Simulation summary

DD-r2SCAN predicts that an interstitial gold atom (Au_i) in α-quartz silica (total spin moment of 0 μB in the +1 charge state and 1 μB in the 0 charge state) (remark: one charge is never the lowest (negative U); from an extrapolated curve; such barriers missed their lab check, and real ones can be far lower) has a classical electron capture barrier at charge +1 from the configuration coordinate diagram of 0.38 eV.
DD-r2SCAN gives an interstitial fluorine atom (F_i) in monoclinic hafnium oxide (net spin moment: 2 μB for charge +1, 1 μB for charge 0, metastable defect configuration for charge +1) (remark: the same atoms are lower as another defect; the host also self-traps holes; from an extrapolated curve; such barriers missed their lab check, and real ones can be far lower) a ΔEb for hole capture, q = 0 (classical, from potential energy curves along the configuration coordinate) of 0.04 eV and a ΔEb for h⁺ capture (Marcus), initial charge state 0 of 0.04 eV.
DFT-HSE06 predicts that a substitutional gold impurity complexed with a substitutional aluminum impurity (AuSi–AlSi) in diamond cubic silicon in Fd-3m, No. 227 (total spin moment of 1 μB in the +1 charge state and 2 μB in the 0 charge state) (remark: the spin is unsure; from an extrapolated curve; such barriers missed their lab check, and real ones can be far lower) has a ΔEb for hole capture, q = 0 (classical, from potential energy curves along the configuration coordinate) of 0.05 eV.
DFT-HSE06 predicts that an interstitial iron atom (Fe_i) in β-silicon nitride in P63/m, No. 176 (net spin moment: 3 μB for charge -1, 2 μB for charge -2, metastable defect configuration for charge -1) (remark: the carrier changes its orbital on the way; from an extrapolated curve; such barriers missed their lab check, and real ones can be far lower) has a classical electron capture barrier at charge -1 from the configuration coordinate diagram of 0.01 eV.
HISS gives a technetium substitutional on silicon (TcSi) in 4H-silicon carbide (Si(k) site, total magnetization 2 μ_B (q = +1) and 1 μ_B (q = 0)) (remark: from an extrapolated curve; such barriers missed their lab check, and real ones can be far lower) a classical electron capture barrier at charge +1 from the configuration coordinate diagram of 2.50 eV.
DFT-r2SCAN predicts that a silicon substitutional on nitrogen (SiN) in alpha-gallium nitride (net spin moment: 1 μB for charge +2, 2 μB for charge +1, metastable defect configuration for charge +1) (remark: it has rearranged away from the named sites; one charge is never the lowest (negative U); the same atoms are lower as another defect; a lower electronic state was found; such barriers missed their lab check, and real ones can be far lower) has a classical electron capture barrier at charge +2 from the configuration coordinate diagram of 0.00 eV, a Marcus barrier height for electron trapping at the defect with charge +2 of 0.00 eV, a ΔEb for hole capture, q = +1 (classical, from potential energy curves along the configuration coordinate) of 0.85 eV and a ΔEb for h⁺ capture (Marcus), initial charge state +1 of 0.50 eV.
DFT-r2SCAN predicts that Se on O's site in InGaZnO4 in P2/m (with its cations ordered, on the O site with 1 Ga + 3 In neighbours at a mean 2.15 Å, net spin 1 μB at charge +1 and 0 μB at charge 0, in a metastable form at charge +1) (remark: one charge is never the lowest (negative U); such barriers missed their lab check, and real ones can be far lower) has a classical electron capture barrier at charge +1 from the configuration coordinate diagram of 0.27 eV.